Computed values

When Cs2F6RbRu (Fm-3m) is calculated with r2SCAN, the electrons per atom (filled shells, Cs 5p) is 5.9, the band centre from the valence band top (filled shells, Cs 5p) is -8.71 eV, the electrons per atom (filled shells, Rb 4p) is 6.0, the band centre from the valence band top (filled shells, Rb 4p) is -10.83 eV, the electrons per atom (filled shells, Ru 4d) is 6.0 and the band centre from the valence band top (filled shells, Ru 4d) is -2.31 eV.
We ran r2SCAN on Al6PdSc2 (P-3m1) and found that its interband ε2 (3 eV) is 16 and its interband ε2 (5 eV) is 8.5.
When AuSc3O6 (P-1) is calculated with r2SCAN, the elastic constant (C44) is 77.7 GPa, the elastic constant (C55) is 99.4 GPa, the elastic constant (C66) is 62.4 GPa, the elastic constant (C14) is 9.3 GPa, the elastic constant (C15) is 8.0 GPa and the elastic constant (C16) is -1.6 GPa.
When Au3La4Pt (Pmm2) is calculated with r2SCAN (remark: metallic, and in good metals electrons carry most of the heat), the bulk over shear modulus is 4.39, the longitudinal sound speed is 3.07 km/s, the transverse sound speed is 1.28 km/s, the mean sound speed is 1.45 km/s, the Debye temperature is 144 K and the minimum lattice thermal conductivity is 0.35 W/(m K).
When AgFePd2 (R-3m) is calculated with r2SCAN, the bulk modulus is 151 GPa.
We ran r2SCAN on AlSiZr4 (P4/mcc) and found that its interband ε2 (3 eV) is 12 and its interband ε2 (5 eV) is 8.7.
We ran r2SCAN on K2AuH5 (I4mm) and found that its electron density of states mass is 1.2 m_e, its effective density of conduction states at 300 K is 3.3e+19 per cm³, its distance to the next conduction band is 2.87 eV, its hole mass is 2.5 m_e, its hole density of states mass is 7.7 m_e and its effective density of valence states at 300 K is 5.3e+20 per cm³.
We ran HSE06 on CaNbO6SrTi (F-43m) and found that its calculated band gap is 0.00 eV.